Calculated properties

Ni3S4 (Fd-3m) (at 12 GPa) was studied in DFT-PBEsol, where its DOS near E_F (about ±0.4 eV) equals 0.577 states/eV per atom.
Al₅Co₄Ni (P4/mmm, no. 123) was studied in PET-OMat-S (machine-learned potential), where its wavenumber of the lowest-lying optical phonon at the Brillouin zone centre (negative if imaginary) equals 104.2 cm^-1.
Within r2SCAN-L, HfN₄VW₂ (R3m, no. 160) is found to have a calculated energy band gap of 0.00 eV.
Within DFT-PBEsol, O₆Sc₂SnZn (R3, no. 146) is found to have a bulk modulus K of 169 GPa.